We ran DFT (r2SCAN) on Ba₂ScSnO₆ [Fm3̄m] and found that its states at the Fermi level is 0.53 per eV per atom. We ran DFT (r2SCAN) on La4CuGe3 [Pmm2] and found that its states at the Fermi level is 0.53 per eV per atom.